- Ta3C2O (C2/m), start: r²SCAN: G0W0@r2SCAN excited-electron lifetime at 2 eV from one-shot GW 8.5 fs, inelastic mean free path (IMFP) of 2 eV electrons from G₀W₀ 3.2 nm, hot-hole lifetime at 2 eV (G0W0) 6.9 fs, inelastic mean free path (IMFP) of 2 eV holes from G₀W₀ 3.6 nm, inelastic mean free path (IMFP) of 5 eV electrons from G₀W₀ 0.6 nm
- SrMgAg2 (Pna21): r2SCAN formation energy per atom -0.23 eV atom⁻¹
- Hf3MoZn2 (P-3m1), (10-11) surface: r2SCAN surface formation energy 2.26 J/m²
- LiNi6Si4 (P-6m2): r2SCAN shear modulus 59 GPa, Young's modulus (Y) 159 GPa
- Sc2SbS (Pnma): r2SCAN formation energy per atom -1.63 eV atom⁻¹
- Nd2HgO4 (C2/m), element: O, site: O4: BSE on r2SCAN redshift of the first oxygen K-edge peak from the conduction band onset by the Bethe-Salpeter equation 1.6 eV, oxygen K-edge XANES linear dichroic signal 5.91 Mb
- HoFe2Ge2 (I4/mmm): Meep, on r2SCAN polarization extinction ratio (PER) of the wire grid at 365 nm 23.9 dB, wire grid polarizer transmission (365 nm) 66 %
- SrAl2As2O7 (R32): the Bethe-Salpeter equation (on r2SCAN's bands) S1 exciton binding energy (BSE) 1.397 eV, E(first bright exciton) − E(S1) 0.000 meV, energy of the first non-dark singlet exciton relative to the lowest singlet 0.000 meV, total oscillator strength f_tot of the first bright exciton 5.45 per nm³, oscillator strength of the first bright exciton along its strongest polarization direction 8.2 per nm³, energy of the lowest singlet exciton relative to the lowest triplet 1049.0 meV
- Cs2CuNbTe4 (Fddd), no spin: r2SCAN+rVV10 formation energy per atom -0.82 eV atom⁻¹
- Fe5(PO4)4 (P-1): PBEsol+U, on the structure from r2SCAN+U, of the electrons alone, at long wavelengths birefringence Δn 0.114, index of refraction 1.954
- La12Ni6Sb (Im-3), (321) surface, no spin: r2SCAN surface formation energy 0.84 J/m²
- TlNb4O5F (P4/mmm): r2SCAN bulk elastic modulus 163 GPa